| crystal | symmetry | case | theory | result |
|---|---|---|---|---|
| orthorhombic AlTi5ZrAs2 | Amm2 | - | HSE | density of states within about 0.2 eV of the Fermi energy 0.264 states/eV per atom |
| monoclinic barium bismuthate | C2/m | ε_[001] = +1.5%, uniaxial | LDA | density of states within about 0.2 eV of the Fermi energy 0.091 states/eV per atom; strain energy 1.766 meV atom⁻¹; uniaxial normal stress (compression negative) 2.382 GPa |